Task: estimate the HSE06 hybrid DFT result for a (100)-oriented cubic HfSrO3 surface in Pm-3m (outermost layer HfO2, subsurface SrO, from the bulk band edges).
Answer: ionization energy 5.8 eV